According to RPBE ΔSCF on r2SCAN+rVV10 geometries, a Ga atom (bonded to 3 C, and to N of the surface) of intact adsorbed GaEt3 on bare TiN(100) (coverage 0.86 per nm²) (remark: not checked against measurements; the hole is probably overscreened in this small cell) has a core-level Ga 2p3/2 binding-energy shift (relative to Ga bonded to 3 C in gaseous GaEt3, after adding the adsorbate-free surface's work function) of -2.78 eV. At the HSE06 ΔSCF on r2SCAN+rVV10 geometries level, a surface Ga atom (bonded to 4 O; 4.6 Å below the adsorbate-free surface's top heavy atom) beside the adsorbed product of the step O-H* + O-Mg(C5H5)* → (O)2Mg* + CpH (earlier: MgCp2 binds at O-H and loses Cp as CpH) on amorphous InGaZnO4 surface with OH at an areal density of 6.9 nm⁻² (surface concentration Γ = 0.86 nm⁻²) (remark: its lab check passed, but had no case like this; one small patch, and a learned potential made the glass; the surface is metastable, as it has a lower form; the product may have lower forms) shows a binding energy offset of the gallium 2p3/2 photoemission peak from the substrate's own peak of 0.10 eV. At the r2SCAN ΔSCF on r2SCAN+rVV10 geometries level, a surface Ga atom (bonded to 3 N, and to O of the adsorbate; level with the adsorbate-free surface's top heavy atom; Ga-N 1.90 to 1.93 Å, Ga-adsorbate O 1.87 Å) beside reacted acetylacetone (enol) (split into C5H7O2 (on Ga) and H (on N)) on bare GaN(10-10) (coverage 1.01 per nm²) (remark: its lab check passed, but had no case like this; other products may be lower) shows a binding energy offset of the gallium 2p3/2 photoemission peak from the substrate's own peak of 0.69 eV, a Ga 2p3/2 XPS shift due to initial-state effects, measured from the substrate's own peak of 0.36 eV and a screening component of the substrate-referenced gallium 2p3/2 binding-energy shift of 0.33 eV. According to r2SCAN ΔSCF on r2SCAN+rVV10 geometries, a Ga atom (in C2H7GaN; bonded to N and C, and to 2 N of the surface) of the adsorbed product of the step N-GaEt2* + NH3 → N-GaEt(NH2)* + C2H6 (earlier: GaEt3 binds at N-H and loses Et as C2H6) on β-Si3N4(0001) with 6.0 NH2 and 6.0 NH per nm² (coverage 0.67 per nm²) (remark: not checked against measurements; the product may have lower forms) has a core-level Ga 2p3/2 binding-energy shift (relative to Ga bonded to 3 C in gaseous GaEt3) of -2.08 eV, an initial-state part of the Ga 2p3/2 shift (relative to Ga bonded to 3 C in gaseous GaEt3) of -1.09 eV and a final-state (screening) part of the Ga 2p3/2 shift (relative to Ga bonded to 3 C in gaseous GaEt3) of -0.99 eV. According to r2SCAN ΔSCF on r2SCAN+rVV10 geometries, a Ga atom (bonded to 3 C, and to 3 Cu of the surface) of intact adsorbed GaEt3 on bare Cu(111) surface (surface concentration Γ = 1.14 nm⁻²) (remark: not checked against measurements) has a core-level Ga 2p3/2 binding-energy shift (relative to Ga bonded to 3 C in gaseous GaEt3, after adding the adsorbate-free surface's work function) of -2.38 eV, an initial-state part of the Ga 2p3/2 shift (relative to Ga bonded to 3 C in gaseous GaEt3, after adding the adsorbate-free surface's work function) of 0.39 eV and a final-state (screening) part of the Ga 2p3/2 shift (relative to Ga bonded to 3 C in gaseous GaEt3, after adding the adsorbate-free surface's work function) of -2.77 eV. At the r2SCAN ΔSCF on r2SCAN+rVV10 geometries level, a surface Ga atom (bonded to 3 As; 0.7 Å below the surface's top heavy atom; one of 6 alike) of clean (110) surface of GaAs shows a binding energy offset of the gallium 2p3/2 photoemission peak from the substrate's own peak of 0.29 eV, a Ga 2p3/2 XPS shift due to initial-state effects, measured from the substrate's own peak of 0.15 eV and a screening component of the substrate-referenced gallium 2p3/2 binding-energy shift of 0.14 eV. According to HSE06 ΔSCF on r2SCAN+rVV10 geometries, a surface Ga atom (bonded to 3 P; 0.6 Å below the surface's top heavy atom; one of 6 alike) of clean (110) surface of GaP has a binding energy offset of the gallium 2p3/2 photoemission peak from the substrate's own peak of 0.34 eV.